## SiO2 (amorphous, 4.1 surface OH per nm²), surface O atom (bonded to Si, and to Al of the adsorbate; 0.1 Å below the adsorbate-free surface's top heavy atom) beside reacted AlEt3 (split into C4H10Al (on O) and C2H5 (on Si)), adsorption density 0.69 nm⁻²
HSE06 ΔSCF on r2SCAN+rVV10 geometries results
remark: its lab check passed, but had no case like this; one small patch, and a learned potential made the glass; the surface is metastable, as it has a lower form; other products may be lower
binding energy Eb of the oxygen 1s level with respect to the vacuum level of the surface without adsorbates (calibrated to one measured line): 537.05 eV
O 1s core-level shift with respect to the substrate line: -1.12 eV

## hydroxylated monoclinic HfO2(-111), with 2.3 terminal OH and 2.3 bridging OH per nm², surface O atom (bonded to Hf, and to Hf of the adsorbate; 0.3 Å above the adsorbate-free surface's top heavy atom) beside the adsorbed product of the step O-H* + O-Hf(C5H5)(NMe2)2* → (O)2Hf(C5H5)(NMe2)* + HNMe2 (earlier: HfCp(NMe2)3 binds at O-H and loses NMe2 as HNMe2), coverage 0.76 per nm²
PBEsol ΔSCF on r2SCAN+rVV10 geometries results
remark: its lab check passed, but had no case like this; the product may have lower forms
binding energy Eb of the oxygen 1s level with respect to the vacuum level of the surface without adsorbates (calibrated to one measured line): 534.17 eV
O 1s core-level shift with respect to the substrate line: -1.17 eV

## amorphous Al2O3 bearing 7.2 fluorine atoms per square nanometer, surface O atom (bonded to 3 Al; 2.3 Å below the surface's top heavy atom)
r2SCAN ΔSCF on r2SCAN+rVV10 geometries results
remark: its lab check passed, but had no case like this; one small patch, and a learned potential made the glass; the surface is metastable, as it has a lower form
O 1s binding energy (referenced to the vacuum level, calibrated to one measured line): 538.76 eV
O 1s core-level shift with respect to the substrate line: 1.04 eV
initial-state O 1s chemical shift referenced to the substrate signal: 0.66 eV
core-hole screening contribution to the O 1s BE shift relative to the substrate signal: 0.38 eV